r2SCAN+U+rVV10, by a search for non-collinear orders predicts that Rh2FeCuO5 (P-6m2) has a M_tot (noncollinear) of 0.00 μB per formula unit.
r2SCAN, by a search for non-collinear orders gives Mn2CaSi2 (I4/mmm) a M_tot (noncollinear) of 0.00 μB per formula unit.
r2SCAN+rVV10, by a search for non-collinear orders predicts that Lu2MnO3CN2 (P-6m2) has a M_tot (noncollinear) of 0.00 μB per formula unit.
r2SCAN, by a search for non-collinear orders predicts that ZrAlFe3MgO9 (P3c1) has a M_tot (noncollinear) of 0.00 μB per formula unit.
LDA, by a search for non-collinear orders gives hexagonal Mn3Ge (P63/mmc) a M_tot (noncollinear) of 0.00 μB per formula unit.
r2SCAN, by a search for non-collinear orders gives V4Nb2O9 (Cc) a M_tot (noncollinear) of 1.43 μB per formula unit.
r2SCAN, by a search for non-collinear orders predicts that SrCa3Mg2Ir2O12 (Pn-3) has a M_tot (noncollinear) of 0.00 μB per formula unit.
r2SCAN+U, by a search for non-collinear orders gives Fe3RbO5 (Fm-3) a M_tot (noncollinear) of 0.00 μB per formula unit.
r2SCAN+U, by a search for non-collinear orders gives Cu3Re2O10 (R-3m) a M_tot (noncollinear) of 1.00 μB per formula unit.
r2SCAN, by a search for non-collinear orders gives Th2W2O7 (Fd-3m) a M_tot (noncollinear) of 0.00 μB per formula unit.
r2SCAN, by a search for non-collinear orders predicts that Sc2FeMnO6 (P31m) has a M_tot (noncollinear) of 0.00 μB per formula unit.
r2SCAN+U, by a search for non-collinear orders gives CaCu4Mn2O8 (I4/mmm) a M_tot (noncollinear) of 4.00 μB per formula unit.
r2SCAN+U, by a search for non-collinear orders predicts that MoV3O6 (Ia-3) has a M_tot (noncollinear) of 0.00 μB per formula unit.
r2SCAN, by a search for non-collinear orders gives HfMnN2 (P63mc) a M_tot (noncollinear) of 0.00 μB per formula unit.
r2SCAN, by a search for non-collinear orders predicts that RuTiLaO6 (P312) has a M_tot (noncollinear) of 0.00 μB per formula unit.
r2SCAN+U, by a search for non-collinear orders predicts that ScFeO3 (P63/mmc) has a M_tot (noncollinear) of 0.00 μB per formula unit.
r2SCAN+U, by a search for non-collinear orders gives Ba3Fe3O10As (P213) a M_tot (noncollinear) of 0.00 μB per formula unit.
r2SCAN+U, by a search for non-collinear orders gives Fe6BaK2O11 (P4bm) a M_tot (noncollinear) of 0.00 μB per formula unit.
r2SCAN, by a search for non-collinear orders predicts that MnCuLiSe2 (P3m1) has a M_tot (noncollinear) of 0.00 μB per formula unit.
r2SCAN, by a search for non-collinear orders gives Mn5Fe2S8 (Cm) a M_tot (noncollinear) of 10.71 μB per formula unit.
r2SCAN+U, by a search for non-collinear orders predicts that Ru2CuO6 (Pbcn) has a M_tot (noncollinear) of 0.00 μB per formula unit.
r2SCAN, by a search for non-collinear orders gives BaIrO5 (P-1) a M_tot (noncollinear) of 0.00 μB per formula unit.
r2SCAN, by a search for non-collinear orders predicts that MoTaLaNaO6 (P21) has a M_tot (noncollinear) of 0.00 μB per formula unit.
r2SCAN, by a search for non-collinear orders predicts that Fe3ScIr2O9 (P63/mcm) has a M_tot (noncollinear) of 0.00 μB per formula unit.
r2SCAN, by a search for non-collinear orders predicts that CuFeNaAsTe (P3m1) has a M_tot (noncollinear) of 0.00 μB per formula unit.
r2SCAN, by a search for non-collinear orders gives Mn3P2 (R32) a M_tot (noncollinear) of 0.00 μB per formula unit.
r2SCAN+U, by a search for non-collinear orders gives Mn3B7O13I (F-43c) a M_tot (noncollinear) of 0.00 μB per formula unit.
r2SCAN+U, by a search for non-collinear orders gives Rh2MnLi2O5 (P3m1) a M_tot (noncollinear) of 0.00 μB per formula unit.
r2SCAN, by a search for non-collinear orders gives Mn2PN3 (Cmc21) a M_tot (noncollinear) of 0.00 μB per formula unit.
r2SCAN, by a search for non-collinear orders predicts that AlZnMn2 (P4/mmm) has a M_tot (noncollinear) of 0.00 μB per formula unit.
r2SCAN+U, by a search for non-collinear orders gives CuO (Cc) a M_tot (noncollinear) of 0.00 μB per formula unit.
r2SCAN+U, by a search for non-collinear orders predicts that Li2Mn3GeO6 (P31m) has a M_tot (noncollinear) of 0.00 μB per formula unit.